{"compound": "CaRu6P4", "space_group": "P-6m2", "system": "Se substituting for P (9-fold site), 1 in 12", "method": "DFT-r2SCAN", "substitution energy [eV]": 2.18}
{"compound": "Cd4SSe2Te", "space_group": "Pma2", "system": "Bi substituting for Cd (next to 1 S, 1 Se and 2 Te), 1 in 16", "method": "TM", "remark": "doubtful: it includes the strain energy of another functional's geometry", "substitution energy [eV]": 1.71}
{"compound": "Cd6STe5", "space_group": "C222", "system": "Sb substitutional on Te (site 1 of 3), 1-in-20 replacement", "method": "DFT-HSE06", "remark": "doubtful: it includes the strain energy of another functional's geometry", "substitution energy [eV]": 1.95}
{"compound": "Ba3Mg2Zn", "space_group": "P4/mmm", "system": "Ga substituting for Zn, 1 in 4", "method": "r2SCAN+D3(BJ)-ATM", "substitution energy [eV]": -0.54}
{"compound": "SrCa2Te3", "space_group": "P-3m1", "system": "I substituting for Te (next to 3 Ca and 3 Sr), 1 in 12", "method": "rev-vdW-DF2", "remark": "doubtful: it includes the strain energy of another functional's geometry", "substitution energy [eV]": 0.79}
{"compound": "Mg-La-Cu compound Mg4LaCu", "space_group": "P-62m", "system": "Ca substitutional on Mg (next to 2 Cu, 2 La and 8 Mg), 1-in-24 replacement", "method": "DFT-r2SCAN", "substitution energy [eV]": 0.58}
{"compound": "4H-SnS2", "system": "Au substitutional on Sn, 1-in-18 replacement", "method": "SevenNet-0 (machine-learned potential)", "remark": "doubtful: it includes the strain energy of another functional's geometry", "substitution energy [eV]": 2.13}
{"compound": "scandium niobium silicide Sc2NbSi2", "space_group": "P4/mbm", "system": "W substitutional on Nb, 1-in-6 replacement", "method": "DFT (LDA)", "remark": "doubtful: it includes the strain energy of another functional's geometry", "substitution energy [eV]": 0.49}
{"compound": "scandium bismuth ruthenium oxide ScBiRu2O6", "space_group": "R3", "system": "Al substitutional on Sc, 1-in-4 replacement", "method": "DFT-HSE06", "remark": "doubtful: it includes the strain energy of another functional's geometry", "substitution energy [eV]": 2.27}
{"compound": "BiSb3Te3", "space_group": "C2/m", "system": "Se substitutional on Te (next to 3 Sb), 1-in-18 replacement", "method": "DFT (LDA)", "remark": "doubtful: it includes the strain energy of another functional's geometry", "substitution energy [eV]": -0.12}
{"compound": "scandium indium sulfide Sc2InS4", "space_group": "I41/amd", "system": "O substitutional on S, 1-in-16 replacement", "method": "WC", "remark": "doubtful: it includes the strain energy of another functional's geometry", "substitution energy [eV]": -2.42}
{"compound": "Ba-In-Ga compound BaIn4Ga3", "space_group": "P4/mmm", "system": "Sr substitutional on Ba, 1-in-4 replacement", "method": "PET-OMat-S (machine-learned potential)", "substitution energy [eV]": 0.39}
{"compound": "Mo-Al compound MoAl5", "space_group": "P6322", "system": "Zr substitutional on Mo, 1-in-8 replacement", "method": "DFT (LDA)", "remark": "doubtful: it includes the strain energy of another functional's geometry", "substitution energy [eV]": 0.30}
{"compound": "Ba-Zn-In compound BaZnIn4", "space_group": "P21/m", "system": "Rb substitutional on Ba, 1-in-4 replacement", "method": "DFT-PBEsol", "substitution energy [eV]": 1.51}
{"compound": "YAsO", "space_group": "Cm", "system": "F substitutional on O, 1-in-10 replacement", "method": "SevenNet-l3i5 (machine-learned potential)", "remark": "doubtful", "substitution energy [eV]": -0.29}
{"compound": "Ru-Al compound RuAl6", "space_group": "Cmcm", "system": "In substitutional on Al (site 3 of 3), 1-in-24 replacement", "method": "DFT-PBEsol", "substitution energy [eV]": 0.72}
{"compound": "L21 NbCo2Al", "system": "Ir substitutional on Co, 1-in-16 replacement", "method": "DFT-HSE06", "remark": "doubtful: it includes the strain energy of another functional's geometry", "substitution energy [eV]": -1.30}
{"compound": "Sc5Sn3", "space_group": "P63/mcm", "system": "Bi substituting for Sn, 1 in 12", "method": "DFT-r2SCAN", "substitution energy [eV]": 0.08}
{"compound": "Sr-Cu-Bi compound SrCuBi", "space_group": "P63/mmc", "system": "Pd substitutional on Cu, 1-in-8 replacement", "method": "MACE-MPA-0 (machine-learned potential)", "substitution energy [eV]": -0.69}
{"compound": "cadmium zinc sulfide CdZnS2", "space_group": "I-4m2", "system": "In substitutional on Zn, 1-in-8 replacement", "method": "DFT-PBEsol", "substitution energy [eV]": 1.18}
{"compound": "Ga5N2PAs2", "space_group": "R3m", "system": "S substitutional on As (site 2 of 2), 1-in-8 replacement", "method": "DFT-r2SCAN", "remark": "doubtful", "substitution energy [eV]": -0.77}
{"compound": "Y4AsP2Se", "space_group": "P2/m", "system": "Te substitutional on Se, 1-in-4 replacement", "method": "SevenNet-l3i5 (machine-learned potential)", "substitution energy [eV]": 1.19}
{"compound": "Ti-Rh compound Ti2Rh", "space_group": "I4/mmm", "system": "Si substitutional on Ti, 1-in-18 replacement", "method": "DFT-HSE06", "substitution energy [eV]": -0.44}
{"compound": "Ru-Co-Ni-Al compound Ru2CoNi2Al5", "space_group": "P4/mmm", "system": "Ir substitutional on Ru, 1-in-8 replacement", "method": "DFT-PBEsol", "remark": "doubtful", "substitution energy [eV]": -0.76}
{"compound": "D019 Ti3In", "system": "Nb substitutional on In, 1-in-6 replacement", "method": "MACE-MPA-0 (machine-learned potential)", "substitution energy [eV]": 0.87}
{"compound": "super-Cmcm InSb", "system": "Sn substitutional on Sb (6-fold site), 1-in-12 replacement", "method": "DFT-PBEsol", "remark": "doubtful", "substitution energy [eV]": 0.19}
{"compound": "Ge11C", "space_group": "C2", "system": "Ga substitutional on Ge (site 6 of 6), 1-in-22 replacement", "method": "optB86b-vdW", "remark": "doubtful: it includes the strain energy of another functional's geometry", "substitution energy [eV]": -0.08}
{"compound": "Bi2S2Se", "system": "As substituting for Se in a sheet, 1 in 7", "method": "rMS-RPBEl", "remark": "doubtful: it includes the strain energy of another functional's geometry", "substitution energy [eV]": 1.70}
{"compound": "γ′-TaCo3", "system": "Cu substitutional on Ta, 1-in-8 replacement", "method": "N12", "remark": "doubtful: it includes the strain energy of another functional's geometry", "substitution energy [eV]": 3.01}
{"compound": "W-Co compound WCo", "space_group": "P63/mmc", "system": "Ir substitutional on Co, 1-in-18 replacement", "method": "rev-vdW-DF2", "remark": "doubtful: it includes the strain energy of another functional's geometry", "substitution energy [eV]": 0.03}
{"compound": "tin bismuth tantalum oxide Sn2BiTaO6", "space_group": "R3", "system": "Sb substitutional on Sn (site 2 of 2), 1-in-8 replacement", "method": "rVV10", "remark": "doubtful", "substitution energy [eV]": 1.80}
{"compound": "triclinic CuWO4", "system": "Ca substitutional on W, 1-in-4 replacement", "method": "AM05", "remark": "not the ground state; doubtful: it includes the strain energy of another functional's geometry", "substitution energy [eV]": 4.77}